DFT results

The reaction Si-H + CH3OH → Si-OCH3 + H2 of one molecule with one Si-H bond in a-SiC:H (42 at.% H, Si40C44H60) (at one 1.49 Å bond picked as typical, with the attacked Si bonded to 1 H and 3 C, and the leaving H to 1 Si, before the molecule comes) was studied in r²SCAN+rVV10 (remark: the glass is a bond-switching model), where its atoms-in-molecules (AIM) charge on the Si undergoing attack equals 2.76 e and its net Bader charge on the departing H equals -0.67 e.